Computed values

1. substitutional nitrogen impurity (N_O) in low-density (4.75 g cm⁻³) amorphous InGaZnO$_4$, parent site O, CN = 3: Ga (1.80 Å), Zn (1.91 Å), Zn (2.10 Å): hybrid DFT (HSE06) (remark: a learned potential made the glass; not checked against measurements, and a related check on crystals missed; a single hole may be bound too weakly; one site in one model) effective U parameter (correlation energy) 0.90 eV
2. methylated amorphous SiO$_2$ as a model for SiOCH, with 2.8 Si–CH$_3$ nm⁻² and 1.4 OH nm⁻², pivalic acid adsorbed, 1.45 nm² surface unit cell, gas-phase pressure of 10 Pa: transition-state theory on rev-vdW-DF2//r2SCAN+rVV10 (remark: not checked against measurements; one patch of a glass that a learned potential made; the slab may have a lower form) log10(equilibrium coverage) of the molecularly adsorbed species at 250 °C, as a fraction of sites and with reactions neglected -6.4
3. interstitial Cu in amorphous AlN, charge -1, Fermi level at the gap centre, ⟨lowest-energy site⟩ averaged over the simulation cells: r2SCAN+rVV10 on r2SCAN geometries (remark: not checked against measurements; a learned potential made the glass) solution energy referenced to bulk Cu 2.16 eV, solution energy relative to a free Cu atom -1.97 eV
4. c-Si, zinc–boron complex (Zn$_\text{Si}$–B$_\text{Si}$), total spin moment of 0 μB in the -1 charge state and 1 μB in the -2 charge state: HISS + one-dimensional multiphonon theory with HSE06 coupling (remark: the pair isn't bound at some charges; such values missed their lab check badly, and real capture can be far faster) electron trapping cross-section at 300 K, direct multiphonon mechanism, trap charge -1 before capture 2.5e-16 cm²
5. fluorinated monoclinic HfO2(001), with 7.6 bridging F per nm², recoil ejection of HfF from the surface, kick along the outward normal to the group HfF as a whole with ligands that it shared with its neighbours, which has 4 Hf-O, 1 Hf-F and 1 F-Hf bonds to the surface and whose Hf lies 1.13 Å below the highest atom, 1.06 nm² cell at 0 K: DFT (r2SCAN) mean Bader charge on the bonded F neighbors before the kick -0.76 e, mean Bader charge on the bonded Hf neighbors before the kick 2.66 e, mean Bader charge on the bonded O neighbors before the kick -1.28 e
6. (010) YF$_3$, reaction Y(OCH3)* + 2 F* → Y vacancy + YF2(OCH3)(g) at a top Y atom (originally bonded to 8 F), cell area 1.66 nm²: rev-vdW-DF2//r2SCAN+rVV10 (remark: not checked against measurements) E$_{des}$ of the etch product 5.64 eV
7. lone copper atom adsorbed on the (110) plane of its own fcc crystal (Cu), unreconstructed surface, larger 160-site supercell: DFT (PBEsol) (remark: the same calculation in r2SCAN missed its lab check) energy barrier to migration parallel to [$\bar{1}$10] 0.31 eV, migration energy E$_m$ for motion across [$\bar{1}$10] 0.37 eV
8. the reaction SiClOH* → SiOH* + Cl* on Si-terminated tetragonal WSi2(112): harmonic transition-state theory on r2SCAN+rVV10//rev-vdW-DF2 (remark: the same calculation in rev-vdW-DF2 missed its lab check on barriers) log10(k$_f$/s⁻¹) at 200 °C 8.7, log10(k$_f$/s⁻¹) at 300 °C 9.4, log10(k$_f$/s⁻¹) at 400 °C 9.9